Y2CI2 (#164), two-dimensional (2D) nanosheet, 3 layers thick; MS1; IP 5.22 eV